First-principles data

compound & space group & case & theory & remark & E_form [eV/atom] & observed \\
\hline
Ga2Al2PSb3 & No. 5 & - & LAK & doubtful: it includes the strain energy of another functional's geometry & -0.3 & - \\
Ta-Au compound Ta3Au5 & No. 123 & - & SevenNet-0 (machine-learned potential) & - & -0.1 & - \\
silica (SiO2) & No. 12 & - & RPA@r2SCAN & - & -2.9 & SiO2 (trigonal, P3121): formation enthalpy = -910.86 kJ/mol (298 K) \\
RbAsH4 & No. 5 & - & WC & doubtful: it includes the strain energy of another functional's geometry & 0.0 & - \\
V-Mn compound VMn2 & No. 139 & - & r2SCAN meta-GGA & - & 0.1 & - \\
rubidium lithium nickel fluoride (Rb2LiNiF6) & No. 225 & ferromagnetic order & DFT (PBEsol) & - & -2.4 & - \\
calcium lanthanum bismuth oxide (Ca2LaBiO6) & No. 148 & - & r2SCAN meta-GGA & - & -2.6 & - \\
HfMnIr2Co2Al2 & No. 115 & - & r2SCAN meta-GGA & doubtful: it includes the strain energy of another functional's geometry & -0.8 & - \\
Hg4P2BrCl & No. 82 & - & DFT (PBEsol) & - & -0.2 & - \\
PbMgSe2 & R-3m & P-1 order with 50% unlike pairs & PET-OMat-S (machine-learned potential) & - & -0.9 & - \\
Ag4Ge & P4/nbm & - & DFT (PBEsol) & - & 0.1 & - \\
Y-Ir-Pd compound Y2IrPd3 & No. 166 & - & DFT-LDA & doubtful: it includes the strain energy of another functional's geometry & -0.8 & - \\
tantalum carbide (TaC) & No. 194 & - & r2SCAN meta-GGA & - & -0.6 & TaC (phase not stated): formation enthalpy = -144.1 kJ/mol (single crystal, 298.15 K, extrapolated to x = 1 from TaC_x data, oxygen bomb calorimetry) \\
ZrNb2SiC4 & No. 160 & - & PET-OMat-S (machine-learned potential) & - & -0.2 & - \\
lanthanum vanadium antimonide (La3VSb5) & No. 193 & - & PET-OMat-S (machine-learned potential) & - & -0.9 & - \\
Zr-Nb-Ga compound ZrNbGa & No. 139 & - & HSE06 hybrid DFT & doubtful: it includes the strain energy of another functional's geometry & -0.5 & - \\
Li2TeCl6 & No. 162 & P-31m configuration, 33% heteroatomic pairs & r2SCAN meta-GGA & doubtful: it includes the strain energy of another functional's geometry & -0.9 & - \\
Co-Sn-Ag-In compound Co3Sn2AgIn2 & No. 160 & - & HSE06 hybrid DFT & doubtful: the cell isn't fully relaxed & 0.1 & - \\
Mn-Co-Pt compound MnCo2Pt9 & No. 123 & - & PET-OMat-S (machine-learned potential) & - & -0.2 & - \\
potassium sodium manganese hydride (KNaMnH6) & No. 216 & - & MACE-MPA-0 (machine-learned potential) & - & -0.1 & - \\
hafnium palladium bismuth antimonide (Hf4Pd4BiSb3) & No. 42 & - & HSE06+D3(BJ) & - & -0.5 & - \\
lithium tin bromide (Li2SnBr6) & No. 162 & - & vdW-DF & - & -1.4 & - \\
Co8Fe4AlSi3 & Pm-3m & - & r2SCAN meta-GGA & - & -0.4 & - \\
HfZr2PtTe8 & P2/m & - & rev-vdW-DF2 & - & -0.7 & - \\